Simulation summary

Formula, Space group, Method, E_form [eV/atom]
Fe-Pt compound Fe8Pt, I4/mmm, r2SCAN meta-GGA, -0.11
Sc-Rh-In compound Sc3Rh2In3, P-62m, PET-OMAD-S (machine-learned potential), -0.72